Simulation summary

aqueous conversion of [MoF5(H2O)] (octahedral, doublet) to [MoF5(H2O)2] (capped trigonal prismatic, doublet), water in the balanced reaction taken as liquid; ωB97M-V/SMD//B3LYP-D4 with no outer waters (remark: not checked against measurements); standard Gibbs energy change (ΔG°, 25 °C) 25.5 kJ mol⁻¹
aqueous conversion of [In(C6H4NO2)(H2O)4]²⁺ (octahedral, singlet, ligand bound by 1 carboxyl O and 1 ring N) to [In(C6H5NO2)(OH)(H2O)4]²⁺ (octahedral, singlet, ligand bound by 1 carboxyl O, protonated at ring N), balanced by liquid water; ligand, in any protonation state: picolinate; PBE0-D3(BJ)/SMD//B3LYP-D4 with no outer waters (remark: not checked against measurements); standard Gibbs energy change (ΔG°, 25 °C) 27.3 kJ mol⁻¹
aqueous conversion of [RuO(O2)(OH)2(H2O)] (trigonal bipyramidal, triplet, ligand bound by 1 O) to [RuO(HO2)(OH)3] (trigonal bipyramidal, singlet, ligand bound by 1 O, protonated at O), balanced by liquid water; ligand, in any protonation state: peroxide; ωB97M-V/SMD//B3LYP-D4 with no outer waters (remark: not checked against measurements; a ligand is largely a radical, so the oxidation state is only formal); standard Gibbs energy change (ΔG°, 25 °C) 17.4 kJ mol⁻¹
aqueous conversion of [TaOCl(OH)3(H2O)]⁻ (distorted octahedral, singlet) to [TaCl(OH)5]⁻ (octahedral, singlet), water in the balanced reaction taken as liquid; LC-ωPBE-D3(BJ)/SMD//B3LYP-D4 with no outer waters (remark: not checked against measurements); standard Gibbs energy change (ΔG°, 25 °C) -2.8 kJ mol⁻¹
aqueous conversion of [Ni(CH3S)(H2O)5]⁺ (octahedral, triplet, ligand bound by 1 thiol S) to [Ni(CH3S)(H2O)4]⁺ (trigonal bipyramidal, triplet, ligand bound by 1 thiol S), balanced by liquid water; ligand, in any protonation state: methanethiolate; r2SCAN-D4/SMD//B3LYP-D4 with no outer waters (remark: not checked against measurements); standard Gibbs energy change (ΔG°, 25 °C) 8.7 kJ mol⁻¹
the aqueous conversion of [B(C6H4O2)(OH)2]⁻ (tetrahedral, singlet, ligand bound by 2 phenolic O) to [B(C6H5O2)(OH)3]⁻ (tetrahedral, singlet, ligand bound by 1 phenolic O, protonated at phenolic O), balanced by liquid water; ligand, in any protonation state: catecholate; PBE0-D3(BJ)/SMD//B3LYP-D4 with no outer waters (remark: not checked against measurements); standard Gibbs energy change (ΔG°, 25 °C) 30.9 kJ mol⁻¹
aqueous conversion of [MoO3Cl2(H2O)]²⁻ (distorted octahedral, singlet) to [MoO3Cl2]²⁻ (trigonal bipyramidal, singlet), water in the balanced reaction taken as liquid; r2SCAN-D4/SMD//B3LYP-D4 with no outer waters (remark: not checked against measurements); standard Gibbs energy change (ΔG°, 25 °C) -0.5 kJ mol⁻¹
aqueous conversion of [CdCl2(OH)(H2O)2]⁻ (trigonal bipyramidal, singlet) to [CdCl2(OH)]⁻ (trigonal planar, singlet), water in the balanced reaction taken as liquid; ωB97M-V/SMD//B3LYP-D4 with no outer waters (remark: not checked against measurements); standard Gibbs energy change (ΔG°, 25 °C) 1.1 kJ mol⁻¹
aqueous conversion of [Cu(HO2)(H2O)4]⁺ (square pyramidal, doublet, ligand bound by 1 O, protonated at O) to [Cu(HO2)(H2O)3]⁺ (square planar, doublet, ligand bound by 1 O, protonated at O), balanced by liquid water; ligand, in any protonation state: peroxide; ωB97M-V/SMD//B3LYP-D4 with no outer waters (remark: not checked against measurements); standard Gibbs energy change (ΔG°, 25 °C) 7.5 kJ mol⁻¹
aqueous conversion of [Hg(SO4)(H2O)5] (octahedral, singlet, ligand bound by 1 sulfuryl O) to [Hg(SO4)(H2O)4] (trigonal bipyramidal, singlet, ligand bound by 1 sulfuryl O), balanced by liquid water; ligand, in any protonation state: sulfate; LC-ωPBE-D3(BJ)/SMD//B3LYP-D4 with no outer waters (remark: not checked against measurements); standard Gibbs energy change (ΔG°, 25 °C) -1.4 kJ mol⁻¹
aqueous conversion of [ZrF(OH)2(H2O)4]⁺ (pentagonal bipyramidal, singlet) to [ZrF(OH)2(H2O)3]⁺ (octahedral, singlet), water in the balanced reaction taken as liquid; LC-ωPBE-D3(BJ)/SMD//B3LYP-D4 with no outer waters (remark: not checked against measurements); standard Gibbs energy change (ΔG°, 25 °C) -18.6 kJ mol⁻¹
aqueous conversion of [Ce(SO4)2(OH)(H2O)5]²⁻ (dodecahedral, doublet, ligand bound by 2 sulfuryl O) to [Ce(SO4)2(OH)(H2O)4]²⁻ (dodecahedral, doublet, ligand bound by 3 sulfuryl O), balanced by liquid water; ligand, in any protonation state: sulfate; r2SCAN-D4/SMD//B3LYP-D4 with no outer waters (remark: not checked against measurements; Ce's f orbital was held fixed, which can move it by several kJ/mol); standard Gibbs energy change (ΔG°, 25 °C) -14.3 kJ mol⁻¹
aqueous conversion of [Fe(CH3N5)(OH)2(H2O)3]⁺ (distorted octahedral, sextet, ligand bound by 1 ring N, protonated at ring N) to [Fe(CH3N5)(OH)2(H2O)2]⁺ (square pyramidal, sextet, ligand bound by 1 ring N, protonated at ring N), balanced by liquid water; ligand, in any protonation state: 5-aminotetrazolate; PBE0-D3(BJ)/SMD//B3LYP-D4 with no outer waters (remark: not checked against measurements); standard Gibbs energy change (ΔG°, 25 °C) 5.2 kJ mol⁻¹
aqueous conversion of [MoO2(C2O4)(OH)(H2O)]⁻ (distorted octahedral, singlet, ligand bound by 2 carboxyl O) to [MoO2(C2O4)(OH)]⁻ (trigonal bipyramidal, singlet, ligand bound by 2 carboxyl O), balanced by liquid water; ligand, in any protonation state: oxalate; r2SCAN-D4/SMD//B3LYP-D4 with no outer waters (remark: not checked against measurements); standard Gibbs energy change (ΔG°, 25 °C) 2.5 kJ mol⁻¹
aqueous conversion of [La(HO2)2(H2O)5]⁺ (tricapped trigonal prismatic, singlet, ligand bound by 2 O and 2 OH, protonated at coordinated O ×2) to [La(HO2)2(H2O)5]⁺ (square antiprismatic, singlet, ligand bound by 2 O and 1 OH, protonated at O and coordinated O), ligand, in any protonation state: peroxide; ωB97M-V/SMD//B3LYP-D4 with 12 explicit outer waters and a learned potential's vibrations (remark: not checked against measurements; unsure by about 10 kJ/mol); standard Gibbs energy change (ΔG°, 25 °C) 13.0 kJ mol⁻¹
aqueous conversion of [Sn(C2H8N2)(H2O)2]²⁺ (distorted seesaw, singlet, ligand bound by 2 amine N) to [Sn(C2H9N2)(OH)(H2O)3]²⁺ (square pyramidal, singlet, ligand bound by 1 amine N, protonated at amine N), balanced by liquid water; ligand, in any protonation state: ethylenediamine; PBE0-D3(BJ)/SMD//B3LYP-D4 with no outer waters (remark: not checked against measurements); standard Gibbs energy change (ΔG°, 25 °C) 20.3 kJ mol⁻¹
the aqueous conversion of [Co(C4H4O6)(H2O)3] (octahedral, quartet, ligand bound by 1 alcohol OH and 2 carboxyl O, protonated at alcohol O and coordinated alcohol O) to [Co(C4H4O6)(H2O)4] (octahedral, quartet, ligand bound by 2 carboxyl O, protonated at alcohol O ×2), balanced by liquid water; ligand, in any protonation state: L-tartrate; r2SCAN-D4/SMD//B3LYP-D4 with no outer waters (remark: not checked against measurements); standard Gibbs energy change (ΔG°, 25 °C) 3.2 kJ mol⁻¹
the aqueous conversion of [Cu(C2H8N2)2(H2O)2]²⁺ (octahedral, doublet, ligand bound by 4 amine N) to [Cu(C2H8N2)2(H2O)]²⁺ (square pyramidal, doublet, ligand bound by 4 amine N), balanced by liquid water; ligand, in any protonation state: ethylenediamine; PBE0-D3(BJ)/SMD//B3LYP-D4 with no outer waters (remark: not checked against measurements); standard Gibbs energy change (ΔG°, 25 °C) -5.4 kJ mol⁻¹
aqueous conversion of [Co(C3H2O4)2(H2O)2]²⁻ (octahedral, quartet, ligand bound by 4 carboxyl O) to [Co(C3H2O4)2(H2O)3]²⁻ (octahedral, quartet, ligand bound by 3 carboxyl O), balanced by liquid water; ligand, in any protonation state: malonate; PBE0-D3(BJ)/SMD//B3LYP-D4 with no outer waters (remark: not checked against measurements); standard Gibbs energy change (ΔG°, 25 °C) 14.6 kJ mol⁻¹
aqueous conversion of [NbO(C2H6O7P2)(OH)(H2O)2] (distorted octahedral, singlet, ligand bound by 2 phosphoryl O, protonated at alcohol O and phosphoryl O ×2) to [NbO(C2H6O7P2)(OH)(H2O)] (octahedral, singlet, ligand bound by 1 alcohol OH and 2 phosphoryl O, protonated at coordinated alcohol O and phosphoryl O ×2), balanced by liquid water; ligand, in any protonation state: 1-hydroxyethane-1,1-diphosphonate; PBE0-D3(BJ)/SMD//B3LYP-D4 with no outer waters (remark: not checked against measurements); standard Gibbs energy change (ΔG°, 25 °C) 6.1 kJ mol⁻¹
aqueous conversion of [Fe(CN)4(H2O)2]²⁻ (octahedral, singlet, ligand bound by 4 C) to [Fe(CN)4]²⁻ (tetrahedral, quintet, ligand bound by 4 C), balanced by liquid water; ligand, in any protonation state: cyanide; ωB97M-V/SMD//B3LYP-D4 with 12 explicit outer waters and a learned potential's vibrations (remark: not checked against measurements; unsure by about 10 kJ/mol; a species may have a lower form); standard Gibbs energy change (ΔG°, 25 °C) 65.0 kJ mol⁻¹
the aqueous conversion of [VOF2(H2O)3]⁺ (distorted octahedral, singlet) to [VOF2(H2O)2]⁺ (square pyramidal, singlet), balanced by liquid water; LC-ωPBE-D3(BJ)/SMD//B3LYP-D4 with no outer waters (remark: not checked against measurements); standard Gibbs energy change (ΔG°, 25 °C) 6.0 kJ mol⁻¹
the aqueous conversion of [Zn(P2O7)(H2O)4]²⁻ (octahedral, singlet, ligand bound by 2 phosphoryl O) to [Zn(P2O7)(H2O)3]²⁻ (trigonal bipyramidal, singlet, ligand bound by 2 phosphoryl O), balanced by liquid water; ligand, in any protonation state: pyrophosphate; ωB97M-V/SMD//B3LYP-D4 with no outer waters (remark: not checked against measurements); standard Gibbs energy change (ΔG°, 25 °C) 4.8 kJ mol⁻¹
formation of trigonal-bipyramidal [TiF(OH)₄]⁻(aq) from octahedral [TiF(OH)₄(H₂O)]⁻(aq) (both singlets), water in the balanced reaction taken as liquid; ωB97M-V/SMD//B3LYP-D4 with 12 explicit outer waters and a learned potential's vibrations (remark: not checked against measurements; unsure by about 10 kJ/mol); standard Gibbs energy change (ΔG°, 25 °C) 9.0 kJ mol⁻¹
aqueous conversion of [Y(NO3)(H2O)7]²⁺ (capped square antiprismatic, singlet, ligand bound by 2 O) to [Y(NO3)(H2O)6]²⁺ (square antiprismatic, singlet, ligand bound by 2 O), balanced by liquid water; ligand, in any protonation state: nitrate; LC-ωPBE-D3(BJ)/SMD//B3LYP-D4 with no outer waters (remark: not checked against measurements); standard Gibbs energy change (ΔG°, 25 °C) -7.4 kJ mol⁻¹
aqueous conversion of [VO2Cl(H2O)3] (distorted octahedral, singlet) to [VOCl(OH)2] (tetrahedral, singlet), water in the balanced reaction taken as liquid; r2SCAN-D4/SMD//B3LYP-D4 with no outer waters (remark: not checked against measurements); standard Gibbs energy change (ΔG°, 25 °C) -25.8 kJ mol⁻¹
aqueous conversion of [Cd(HPO4)(H2O)5] (octahedral, singlet, ligand bound by 1 phosphoryl O, protonated at phosphoryl O) to [Cd(HPO4)(H2O)6] (pentagonal bipyramidal, singlet, ligand bound by 1 phosphoryl OH, protonated at coordinated phosphoryl O), balanced by liquid water; ligand, in any protonation state: phosphate; ωB97M-V/SMD//B3LYP-D4 with 12 explicit outer waters and a learned potential's vibrations (remark: not checked against measurements; unsure by about 10 kJ/mol); standard Gibbs energy change (ΔG°, 25 °C) 28.0 kJ mol⁻¹
the aqueous conversion of [La(C2H4NO2)(H2O)8]²⁺ (tricapped trigonal prismatic, singlet, ligand bound by 1 carboxyl O) to [La(C2H4NO2)(H2O)6]²⁺ (dodecahedral, singlet, ligand bound by 1 amine N and 1 carboxyl O), balanced by liquid water; ligand, in any protonation state: glycinate; ωB97M-V/SMD//B3LYP-D4 with no outer waters (remark: not checked against measurements); standard Gibbs energy change (ΔG°, 25 °C) -8.8 kJ mol⁻¹
the aqueous conversion of [In(C6H5O7)(H2O)3] (octahedral, singlet, ligand bound by 1 alcohol O and 2 carboxyl O, protonated at carboxyl O) to [In(C6H6O7)(OH)(H2O)2] (octahedral, singlet, ligand bound by 1 alcohol O and 2 carboxyl O, protonated at carboxyl O ×2), balanced by liquid water; ligand, in any protonation state: citrate; PBE0-D3(BJ)/SMD//B3LYP-D4 with no outer waters (remark: not checked against measurements); standard Gibbs energy change (ΔG°, 25 °C) 18.1 kJ mol⁻¹
the aqueous conversion of [Hf(H3SiO4)2(OH)2(H2O)2] (octahedral, singlet, ligand bound by 2 O, protonated at O ×6) to [Hf(H3SiO4)2(OH)2(H2O)] (trigonal bipyramidal, singlet, ligand bound by 2 O, protonated at O ×6), balanced by liquid water; ligand, in any protonation state: silicate; LC-ωPBE-D3(BJ)/SMD//B3LYP-D4 with no outer waters (remark: not checked against measurements); standard Gibbs energy change (ΔG°, 25 °C) 20.5 kJ mol⁻¹
the aqueous conversion of [SrCl(OH)(H2O)5] (distorted pentagonal bipyramidal, singlet) to [SrCl(OH)(H2O)4] (octahedral, singlet), balanced by liquid water; PBE0-D3(BJ)/SMD//B3LYP-D4 with no outer waters (remark: not checked against measurements); standard Gibbs energy change (ΔG°, 25 °C) 1.1 kJ mol⁻¹
aqueous conversion of [Zn(C2H6O7P2)(H2O)4] (octahedral, singlet, ligand bound by 2 phosphoryl O, protonated at alcohol O and phosphoryl O ×2) to [Zn(C2H6O7P2)(H2O)4] (trigonal bipyramidal, singlet, ligand bound by 1 phosphoryl O, protonated at alcohol O and phosphoryl O ×2), ligand, in any protonation state: 1-hydroxyethane-1,1-diphosphonate; r2SCAN-D4/SMD//B3LYP-D4 with no outer waters (remark: not checked against measurements); standard Gibbs energy change (ΔG°, 25 °C) 5.9 kJ mol⁻¹